{"compound": "Al2InSb3(11-20) slab", "space_group": "P3m1", "system": "4.4 Å film", "method": "PET-MAD-S 1.6 (machine-learned potential)", "surface energy σ [J/m^2]": 0.49}
{"compound": "Al4Cu2Ni(11-20) slab", "space_group": "R3m", "system": "6.9 Å film", "method": "r2SCAN+rVV10", "remark": "doubtful: it includes the strain energy of another functional's geometry", "surface energy σ [J/m^2]": 1.49}
{"compound": "InMg4Sb(11-20) slab", "space_group": "R-3m", "system": "9.5 Å film", "method": "MACE-MPA-0 (machine-learned potential)", "surface energy σ [J/m^2]": 0.48}
{"compound": "aluminium niobate(010) slab", "space_group": "Pbcn", "system": "16.9 Å film", "method": "revPBE", "remark": "doubtful: it includes the strain energy of another functional's geometry", "surface energy σ [J/m^2]": 1.01}
{"compound": "SnGeO4", "space_group": "Cmmm", "system": "(010) surface, 13.1 Å film", "method": "PET-OMat-S (machine-learned potential)", "surface energy σ [J/m^2]": 0.94}
{"compound": "MoNb(100) slab", "space_group": "Cmmm", "system": "8.0 Å film", "method": "PBEsol", "surface energy σ [J/m^2]": 3.29}
{"compound": "rammelsbergite (nickel diarsenide)", "space_group": "Pnnm", "system": "(100)-oriented surface, 7.1 Å film", "method": "MACE-MPA-0 (machine-learned potential)", "surface energy σ [J/m^2]": 1.16}
{"compound": "fluorite-type Ga2Au(111) slab", "system": "3.6 Å film", "method": "PET-OMat-S (machine-learned potential)", "surface energy σ [J/m^2]": 0.43}
{"compound": "Mo3NaSe3(0001) slab", "space_group": "P6_3/m", "system": "4.5 Å film", "method": "SevenNet-0+D3(BJ) (machine-learned potential)", "surface energy σ [J/m^2]": 1.10}
{"compound": "VTa2C3(001) slab", "space_group": "Immm", "system": "9.2 Å film", "method": "SevenNet-0 (machine-learned potential)", "surface energy σ [J/m^2]": 2.96}
{"compound": "FeCo(010) slab", "space_group": "P2_1/m", "system": "7.9 Å film", "method": "MEAM (force field)", "surface energy σ [J/m^2]": 2.27}
{"compound": "lithium zirconium nitride(10-11) slab", "space_group": "P-3m1", "system": "7.5 Å film", "method": "PBE", "remark": "doubtful: it includes the strain energy of another functional's geometry", "surface energy σ [J/m^2]": 1.95}
{"compound": "CuAgCo(010) slab", "space_group": "P2_1/m", "system": "6.7 Å film", "method": "EAM (force field)", "surface energy σ [J/m^2]": 1.41}
{"compound": "Ge3C(11-20) slab", "space_group": "P3m1", "system": "3.6 Å film", "method": "PET-OMat-S (machine-learned potential)", "surface energy σ [J/m^2]": 0.30}
{"compound": "YTlS2(11-20) slab", "space_group": "R-3m", "system": "7.9 Å film", "method": "WC", "remark": "doubtful: it includes the strain energy of another functional's geometry", "surface energy σ [J/m^2]": 0.67}
{"compound": "Co3Ir2(001) slab", "space_group": "Immm", "system": "19.4 Å film", "method": "CHGNet 0.3.0 (machine-learned potential)", "surface energy σ [J/m^2]": 2.16}
{"compound": "RuCePO(100) slab", "space_group": "P4/nmm", "system": "6.0 Å film", "method": "CHGNet 0.3.0 (machine-learned potential)", "surface energy σ [J/m^2]": 0.89}
{"compound": "TaNbAsP", "space_group": "Imm2", "system": "(100) surface, 5.0 Å film", "method": "PET-MAD-S 1.6 (machine-learned potential)", "surface energy σ [J/m^2]": 2.55}
{"compound": "RbKCl2", "space_group": "R-3m", "system": "(11-20) surface, 9.0 Å film", "method": "PBE+D3(BJ)", "remark": "doubtful: it includes the strain energy of another functional's geometry", "surface energy σ [J/m^2]": 0.34}
{"compound": "CoPdO2 delafossite(11-20) slab", "system": "5.7 Å film", "method": "PBEsol", "remark": "doubtful: it includes the strain energy of another functional's geometry", "surface energy σ [J/m^2]": 1.77}
{"compound": "GaInAs2(11-20) slab", "space_group": "P3m1", "system": "6.2 Å film", "method": "r2SCAN", "surface energy σ [J/m^2]": 0.55}
{"compound": "PbCaF4(010) slab", "space_group": "P2_1/m", "system": "5.6 Å film", "method": "PBEsol", "surface energy σ [J/m^2]": 0.50}
{"compound": "Ga3As2Sb(010) slab", "space_group": "Imm2", "system": "18.6 Å film", "method": "PBE", "remark": "doubtful: it includes the strain energy of another functional's geometry", "surface energy σ [J/m^2]": 0.56}
{"compound": "WHfC(11-20) slab", "space_group": "P3m1", "system": "7.7 Å film", "method": "SevenNet-l3i5 (machine-learned potential)", "surface energy σ [J/m^2]": 2.92}